Computed values

MgCdZn2O4 in Amm2, +1.6% uniaxial strain along [010] | GW (G₀W₀@PBE) | calculated band gap E$_g$ 1.72 eV
Si3TiO8 in Cmmm | RPBE | calculated band gap E$_g$ 2.06 eV
AgHgPd$_2$ in No. 12 | PW91 | calculated band gap E$_g$ 0.00 eV
WMo$_3$S$_8$ in No. 44, +1.5% (010) biaxial strain | HSEsol | calculated band gap E$_g$ 1.20 eV